Crystal	Symmetry	System	Method	Remark	Principal ²⁷Al hyperfine coupling of smallest magnitude [MHz]	Aluminum-27 A-tensor principal value ranked second by magnitude [MHz]	Principal ²⁷Al hyperfine coupling of largest magnitude [MHz]
wurtzite AlN	P6₃mc	Sb on the N site, charge -1, spin 1/2, about Cs symmetry, nucleus: Al with 4 N at 1.90 to 1.94 Å, 3.24 Å from the atom with the most spin	HSE	the isotropic part lacks core polarization	39.0	39.0	42.4
alpha-Al₂O₃	R-3c	Rh on the Al site, charge -2, spin 1, about C3 symmetry, nucleus: Al with 6 O at 1.91 to 1.93 Å, 2.66 Å from the atom with the most spin	HSE	the isotropic part lacks core polarization	-1.12	-3.46	-3.46